| crystal | symmetry | system | functional | remark | result |
|---|---|---|---|---|---|
| amorphous oxide with a metal composition of In:Ga:Zn = 2:1:2 | - | O atom (bonded to 1 In and 3 Zn; 3.68 Å from the defect) at interstitial H (charge +1; as a hydroxyl; nearest metals Ga at 2.3 Å, Ga at 2.3 Å, Zn at 2.7 Å, In at 2.8 Å and Zn at 3.0 Å) | HSE06 on r2SCAN geometries | such values missed their lab check; a learned potential made the glass; the sign means little, as η is near 1 | ¹⁷O C_Q 2.69 MHz |
| hydrolytic cleavage of the silicon–carbon bond in Si(OH)₃-CH₂SiH₃ (a molecular model for SiC or SiCO) by H₃O⁺ in aqueous acid | - | no further explicit waters, etchant at 1 mol/L, direct path with no adduct | ωB97M-V/SMD//B3LYP-D4 | this method missed its lab check; with so few waters the separated reactants lie too high, so the etchant seems too reactive | E_elec(RC) rel. to isolated reactants -42.3 kJ mol⁻¹; electronic energy of the first transition state relative to the separated reactants (H transfer) 88.9 kJ/mol; electronic energy of the intermediate relative to the separated reactants (with the bond whole) 55.2 kJ/mol; electronic energy of the second transition state relative to the separated reactants (Si-O forms and Si-C breaks) 60.9 kJ/mol; relative electronic energy of the product complex (separated reactants set to zero) -65.1 kJ mol⁻¹ |
| cubic SrTl | Pm3̄m | DFT-r2SCAN optimised crystal structure | DFT (PBEsol) | - | ⟨vF⟩ 8.29 ×10⁵ m/s |
| wurtzite GaN with B on 12.5% of the cation sites | - | stress-free, one quasi-random Ga42B6N48 cell, uniform polarization reversal through the layered hexagonal structure | HSE06 on r2SCAN+rVV10 geometries | - | computed band-gap energy (at the transition state) 3.19 eV |
| free-standing (110) film of 11 cation layers cut from zinc blende (F-43m) GaN | - | Miller indices referred to a 4.5 × 4.5 × 4.5 Å cell, clean surface | r2SCAN+rVV10 | not checked against measurements | specific surface energy (mean of both faces) 2.26 J m-2; ΔE vs. bulk WZ (P63mc) 380.7 meV per cation; energy of the crystal that it was cut from relative to the bulk wurtzite (P63mc) phase 13.6 meV per cation; size of the vacuum-level shift from one face to the other 0.00 eV |
| gaseous CH3CF3 | - | name: 1,1,1-trifluoroethane | ωB97M-V//ωB97X-D3(BJ) | - | F(2p) character of the hole left by vertical ionisation 55 %; C(2p) character of the hole left by vertical ionisation 34 %; H(1s) character of the hole left by vertical ionisation 5 %; r_rms (ionized orbital, vertical ionization) 1.5 Å |
| Co(OAc)⁺ + OAc + 2e⁻ channel in electron ionization of gas-phase Co(OAc)₂ | - | - | r2SCAN-D4//ωB97X-D3(BJ) | not checked against measurements | thermochemical onset at 0 K 11.82 eV |
| amorphous silicon oxycarbide with 9% C and no H (modelled as Si42C10O64) | - | reaction Si-C + NH3 → Si-NH2 + H-C of one molecule with one Si-C bond, at one 1.94 Å bond picked for a low transition state, with the attacked Si bonded to 3 O and 1 C, and the leaving C to 4 Si at angles of 106°, 110° and 114° to the bond | r2SCAN+rVV10 | this method missed its lab check on reaction energies; the glass is a bond-switching model | net reaction energy E_rxn (reference: molecule in vacuum and empty glass matrix, negative values favorable) -0.75 eV |
| gas-phase formation of NbHCl₄ and SiH₃SiH₂Cl from NbCl₅ and Si₂H₆ via ligand exchange | - | - | transition-state theory with Eckart tunneling on PW6B95-D3(BJ)//ωB97X-D3(BJ) | not checked against measurements | log10 k at 100 °C (high-pressure limit, k in cm³ molecule⁻¹ s⁻¹) -23.2; log10 k at 200 °C (high-pressure limit, k in cm³ molecule⁻¹ s⁻¹) -21.3; log10 k at 300 °C (high-pressure limit, k in cm³ molecule⁻¹ s⁻¹) -20.1; log10 k at 400 °C (high-pressure limit, k in cm³ molecule⁻¹ s⁻¹) -19.2 |
| gaseous GeCl2(NEt2) | - | name: dichloro(diethylamido)germanium | ωB97M-V//ωB97X-D3(BJ) | spin-contaminated; the ion is at best metastable | ΔE for cation relaxation from the neutral equilibrium structure -0.92 eV |
| isolated neutral Ca–W atom pair | - | lowest state found, impact parameter b = 0, vs. Ecm | scalar-relativistic MP2 | not checked against measurements; lacks spin-orbit coupling, which matters here; less sure, as one determinant describes the pair poorly | distance of closest approach at 1 eV 2.199 Å; distance of closest approach at 3 eV 1.877 Å |
| amorphous oxide with a metal composition of In:Ga:Zn = 3:2:1 | - | O atom (bonded to 2 In, 1 Ga and 1 Zn; 2.77 Å from the defect) at an O vacancy (charge 0; the missing O was bonded to 2 In and 1 Zn; nearest metals In at 1.6 Å, In at 2.3 Å, Ga at 2.8 Å, Zn at 2.9 Å and Ga at 3.4 Å) | LAK on r2SCAN geometries | such values missed their lab check; a learned potential made the glass | ¹⁷O C_Q 1.80 MHz |
| Ti-substituted Pca2₁ HfO₂, 6.25% of cation sites | - | (001) thin film, in-plane biaxial strain -3%, one Hf₃₀Ti₂O₆₄ quasirandom supercell, homogeneous ferroelectric switching along the polar/spacer layer-exchange path | r2SCAN+rVV10 | this method missed its lab check; real films switch at far lower fields | forward intrinsic coercive field (maximum-slope estimate from the switching path) 21.9 MV/cm; Ec (intrinsic, max. path slope, backward) 22.0 MV/cm |
| gas-phase electron-impact dissociative ionization e + TiCl₄(AsH₃) → TiCl₃(AsH₃)⁺ + Cl + 2e | - | - | PBE0-D3(BJ)//ωB97X-D3(BJ) | not checked against measurements | thermochemical onset at 0 K 10.80 eV |
| amorphous Ta₂O₅ with 4.7 OH per 100 Å² of surface | - | reaction [C5H7O2]* + Ru(tmm)(CO)3 → [C5H7O2]Ru(tmm)(CO)2* + CO (Ru(tmm)(CO)3 = tricarbonyl(trimethylenemethane)ruthenium) at a full inhibitor layer of acetylacetone (enol) (bound by Hacac + OH* → C5H7O2* + H2O; 3.1 per nm²), lateral cell area: 1.27 nm² | HSE06-D3(BJ)//r2SCAN+rVV10 | not checked against measurements; an unconfirmed saddle; one patch of a glass that a learned potential made; the slab has a lower form | apparent activation energy relative to the separated reactants 1.58 eV; activation barrier from the adsorbed state 2.31 eV |
| β-Si₃N₄(0001) functionalized with NH₂ at 6.0/nm² and NH at 6.0/nm² | - | band of the bend of NH bonded to two Si (the 4th highest in wavenumber of 4 such; one mode per cell) at the reacting site after the step N-HfCl3* + NH3 → N-HfCl2(NH2)* + HCl (earlier: HfCl4 binds at N-H and loses Cl as HCl), lateral cell size 1.5 nm² | r2SCAN+rVV10 | not checked against measurements; the product may have lower forms; less sure, as it couples to atoms that were held | infrared intensity I⊥ (per cell, field perpendicular to the surface plane) 5.1 km/mol |